{"compound": "single W adatom on Mo(110) with 0.25 ML Pd substituted into the top layer", "method": "transition-state theory on PBEsol with r2SCAN+rVV10's prefactor", "remark": "not checked against measurements; the added element's arrangement is assumed; the prefactor is assumed, and may be tenfold off", "exchange rate per path with a surface atom at 25 °C [s⁻¹]": 0.00040, "exchange rate per path with a surface atom at 100 °C [s⁻¹]": 0.56, "exchange rate per path with a surface atom at 250 °C [s⁻¹]": 2100, "exchange rate per path with a surface atom at 400 °C [s⁻¹]": 210000}